{"compound": "anatase TiO2 with 1 Sn for Ti in 8 formula units", "system": "(101) film at -2% biaxial strain, space group Cm, the ideal anatase cell's axes", "method": "GGA-PBEsol", "remark": "the same calculation in r2SCAN+rVV10 missed its lab check; r2SCAN+rVV10 missed a lab check of how strain shifts anatase's soft mode", "soft-mode frequency along the a axis [cm-1]": 101, "ω_soft (E ∥ b) [cm-1]": 148, "c-axis soft-mode frequency [cm-1]": 301, "a-axis soft-mode contribution normalized to the a-axis ionic dielectric constant": 0.14, "fraction of the b-axis ionic permittivity due to the soft mode": 0.12, "proportion of the ionic dielectric response along c arising from the soft phonon": 0.28}
{"compound": "4-formula-unit SrTiO₃ perovskite supercell with 1 Zr substituted for Ti", "system": "coherently strained (110) film, biaxial ε∥ = 0%, P1 symmetry, referred to pseudocubic axes with b ≥ a", "method": "PBEsol on r2SCAN+rVV10 geometries", "remark": "this method missed its lab check; for one orientation of the dopants", "electronic dielectric constant along a": 5.60, "ε∞ (E ∥ b)": 5.60, "optical dielectric constant along the c axis": 5.56}
{"compound": "low-density a-InGaZnO₄ (ρ = 4.75 g/cm³)", "system": "O atom (of a hydroxyl; neighbours Zn at 2.01 Å (which has 4 O), Ga at 2.15 Å (5 O), In at 2.30 Å (5 O); H at 0.993 Å; 0.99 Å from the defect) at interstitial H (charge +1; as a hydroxyl; nearest metals Zn at 2.5 Å, Ga at 2.6 Å, Zn at 2.6 Å, In at 2.6 Å and In at 2.8 Å)", "method": "r²SCAN", "remark": "such values missed their lab check; a learned potential made the glass", "¹⁷O QCC (C_Q) [MHz]": -4.10, "asymmetry ηQ of the quadrupole coupling tensor": 0.40}
{"compound": "adsorbed SiH₂F on Si–Ti-terminated C54-TiSi₂(131) (lattice constants ordered a < b < c)", "method": "rev-vdW-DF2", "shortest Si_ads–Si_surf distance [Å]": 2.48, "shortest adsorbate-to-substrate Si–Ti bond distance [Å]": 2.72, "shortest adsorbate-to-substrate H–Ti bond distance [Å]": 1.92, "d(F–Si) in the adsorbate [Å]": 1.63, "length of the longest Si-H bond within the adsorbed species [Å]": 1.65}
{"compound": "H-terminated 4H-SiC(0001) (one H per surface Si atom)", "system": "reaction Si-H* + Ru(EtCp)2 → Si-Ru(EtCp)* + EtCpH (Ru(EtCp)2 = bis(ethylcyclopentadienyl)ruthenium), surface cell area 0.98 nm²", "method": "HSE06-D3(BJ)//r2SCAN+rVV10", "remark": "r2SCAN+rVV10 missed its lab check on barriers; a lower path may exist; on the hexagonally stacked one of this polytype's two terraces; the saddle covers only part of the step; the saddle may be that of another motion", "transition-state level, with the zero of energy at the separated reactants [eV]": 2.70}
{"compound": "gas-phase dissociation SiH3(OMe) → SiH3 + OCH3", "method": "ωB97M-V//ωB97X-D3(BJ)", "remark": "not checked against measurements", "BDE(0 K) [eV]": 4.68}
{"compound": "CCHCHCCHC(a) → CCHCHC(a) + CHC(a) on nitrogen-precovered rhodium (111) at 4.0 N nm⁻²", "system": "supercell area of 1.01 nm²", "method": "rev-vdW-DF2", "r‡(C–C), breaking bond [Å]": 2.10, "transition-state imaginary-mode wavenumber with immobile slab atoms, sign dropped [cm-1]": 347, "transition-state net Bader charge of the adsorbate [e]": -0.73, "zero-point energy contribution to the forward activation barrier [eV]": -0.10}
{"compound": "clean (110) facet of rutile-structured TiO₂", "system": "etch step HF(g) → F (on 1 Ti) + H (on 1 O) (HF splitting its H-F bond, starting over Ti and O), 1.15 nm² supercell", "method": "HSE06-D3(BJ)//r2SCAN+rVV10", "remark": "not checked against measurements; sensitive to the slab's thickness", "reaction energy relative to the separated reactants [eV]": -1.64}
{"compound": "nickel monosilicide", "space_group": "Pnma, #62", "system": "free-standing 1.84 nm thick (010) film, slab of 11 atomic layers, ordered F adlayer (3.5 atoms/nm²) on the top surface, 300 K, transport along [001]", "method": "PBEsol on rescaled r2SCAN geometries", "remark": "not checked against measurements", "G_ball/W [G₀/nm]": 8.74, "ballistic conductance normalised to cross-sectional area [×10¹⁵ S/m²]": 0.370, "Sharvin conductance per unit area relative to the bulk value": 0.723, "conductivity relative to bulk at the same constant relaxation time": 0.445, "ballistic conductance relative to the clean film along the same crystal direction": 0.801}
{"compound": "SiH2(NEt2)2 adsorbed on amorphous Al2O3 with 7.2 OH per nm²", "system": "coverage 0.45 per nm², intact", "method": "r2SCAN+rVV10", "remark": "not checked against measurements; one small patch, and a learned potential made the glass; the surface is metastable, as it has a lower form", "ΔE_ads (negative means binding) [eV]": -1.31}
{"compound": "amorphous HfO₂ surface at a coverage of 6.7 OH per nm²", "system": "C atom (in C8H25N4Sn; bonded to 3 H and N; one of 8 alike) of reacted Sn(NMe2)4 (turned into C8H25N4Sn (with H from the slab, on Hf and O)), surface concentration Γ = 0.84 nm⁻²", "method": "r2SCAN on r2SCAN+rVV10 geometries", "remark": "one small patch, and a learned potential made the glass; other products may be lower", "ground-state q_Bader(C) [e]": 0.35, "Bader charge of C with the core hole (hole charge included) [e]": -0.72, "Bader electrons gained by the adsorbate upon core-hole creation (overestimates the charge transfer)": 0.12, "max–min spread in initial-state C 1s chemical shifts among like atoms [eV]": 0.61}
{"compound": "SnAu₂Sc₂", "space_group": "P4/mbm, #127", "method": "r²SCAN", "a-axis length [Å]": 7.605, "unit cell dimension c [Å]": 3.518}
{"compound": "Pca2₁ Hf₀.₅Zr₀.₅O₂ with La on 3.12% and Ta on 3.12% of the cation sites", "system": "σ = 0, Hf₁₅Zr₁₅LaTaO₆₄ SQS (one configuration), homogeneous P reversal through P4_2/nmc", "method": "r²SCAN", "remark": "the same calculation in r2SCAN+rVV10 missed its lab check; real films switch at far lower fields", "intrinsic coercive field from max. dE/dP along the path, forward switching [MV/cm]": 17.7, "backward-switching intrinsic Ec, from the steepest gradient of the energy–polarization path [MV/cm]": 12.7}
{"compound": "zinc-blende Si₀.₅Ge₀.₅", "system": "interstitial P (Pᵢ) diffusion, an ordered alloy, path: the lowest for long-range travel, charge +1", "method": "r²SCAN", "remark": "a rival form or path lies close; not checked against measurements", "minimum eigenvalue of ΔPij = Pij(saddle) − ⟨Pij(ground state)⟩, averaged over orientations, P being the elastic dipole tensor (positive for expansion) [eV]": -12.3, "middle principal value of the elastic dipole difference between the transition state and the orientational average of the ground state, positive for expansion [eV]": -0.1, "maximum eigenvalue of the elastic dipole difference P_saddle − ⟨Pgs⟩, with ⟨ ⟩ the average over orientations (positive = expansive) [eV]": 7.0}
{"compound": "gas-phase PO₂I fragmenting into POI and atomic oxygen", "method": "r2SCAN-D4//ωB97X-D3(BJ)", "remark": "not checked against measurements", "BDE(0 K) [eV]": 5.14}
{"compound": "P2O5-SiO2 glass with an atomic ratio Si:P of 8:1 (model composition Si₃₂P₄O₇₄)", "system": "reaction P-O + H2 → P-H + H-O of one molecule with one P-O bond, at the bond site of the lowest-energy saddle point identified", "method": "r2SCAN+rVV10", "remark": "barely checked against measurements; the glass is a bond-switching model; probably about 0.2 eV too low, to judge by coupled cluster on molecules; a higher saddle may lie on the way; the H passes by way of another atom", "activation energy Ea from the lowest-energy pre-reaction state at the bond [eV]": 2.07}